Calculated properties

- wurtzite InN (P63mc), at 4.5 GPa: HSE06 theoretical smallest direct gap 0.859 eV; vs lab value: InN (P63mc) at ambient pressure: band gap 0.7 eV (approximate)